DFT results

Compound & Symmetry & Method & Remark & Mixing energy relative to GaN and BN in the F-43m structure [meV/atom] \\
\hline
GaBN2 & P-4m2 & PET-OMAD-S (machine-learned potential) & doubtful: the cell and its end members may not have kept one structure & 331.5 \\